Computed values

MgBi2O4 (space group No. 12), constrained to the CdBi2O4 lattice by HSE06 => ⟨dNN⟩ 2.201 Å, mean bond length between the Mg site and its 6 nearest neighbours 2.280 Å
MnCu4Hg5 (space group No. 123), ε_biax = -2.4% in the (001) plane by OFR2 => density of electronic states g(E) within roughly 0.2 eV on either side of the Fermi level 0.351 states/eV per atom, spin polarization near the Fermi level -16.10 %, highest spin moment of any atom 3.958 μB
Ti2PSn (space group P63/mmc) by PET-MAD-S 1.6 (machine-learned potential) => softest optical mode frequency at q = 0 (negative if unstable) 83.98 cm^-1
NiPd4In (space group Cmmm) by PET-OMat-S (machine-learned potential) => bulk modulus B0 150 GPa
PbTi3O7 (space group No. 11), -2% [100] uniaxial strain by PET-MAD-S 1.6 (machine-learned potential) => total energy per atom referenced to zero strain 2.610 meV per atom, stress along the uniaxial loading direction (positive for tension) -3.460 GPa
LuHgPb (space group P63/mmc) by PBEsol (remark: doubtful: the cell's symmetry or starting geometry may have kept it from a lower structure) => density 13.11 g/cm³, ⟨dNN⟩ 3.056 Å, lattice parameter along the a axis 5.088 Å, unit cell dimension c 6.584 Å, mean bond length between the Lu site and its 14 nearest neighbours 3.357 Å
ZnCdSe4 (space group No. 14), sheared by +4.5% between the [001] and [010] axes by r2SCAN (remark: doubtful) => me* 0.36 mₑ
Cd4Se2STe (space group No. 1), 80% unlike-species pairs, P1 ordering by PBEsol (remark: doubtful: it relaxed to a cell whose proportions differ from the given one's by over 8%) => average volume per atom 28.7 Å³/atom
Co3Ni (space group No. 166), ε_biax = +1.5% in the (0001) plane by PBEsol => density of electronic states g(E) within roughly 0.2 eV on either side of the Fermi level 1.113 states/eV per atom, average vF 2.979 10⁵ m/s, spin polarization near the Fermi level -72.69 %, highest spin moment of any atom 1.741 μB, total energy per atom referenced to zero strain 6.567 meV per atom, mean in-plane stress σ∥ (positive = tensile) 7.356 GPa
NaAuC2 (space group No. 123), ε_biax = +1% in the (001) plane by DD-RSH-CAM => calculated energy gap 2.98 eV
Nb2Se (space group P4/nmm), -2% biaxial strain in the (001) plane by r2SCAN+rVV10 => density of electronic states g(E) within roughly 0.2 eV on either side of the Fermi level 0.679 states/eV per atom
zincblende MgTe, ε_biax = +1% in the (110) plane by PBEsol => density 3.738 g/cm³, ⟨dNN⟩ 2.795 Å, shortest Te–neighbor distance in the first coordination shell 2.795 Å, longest center-to-vertex distance in the Te coordination polyhedron 2.803 Å, lattice strain Δd/d0 of the (110) planes -0.947 % [experiment: unstrained MgTe (wurtzite, P63mc): density 3.85 g/cm³]